Task: estimate the HSE06 on r2SCAN geometries result for an O atom (bonded to 2 In and 1 Ga at 1.92 to 2.13 Å) in amorphous InGaZnO₄ quenched at 270 K/ps (pristine, quenched model 7) (remark: such values missed their lab check; a learned potential made the glass).
Answer: ¹⁷O quadrupole coupling constant (C_Q) 5.84 MHz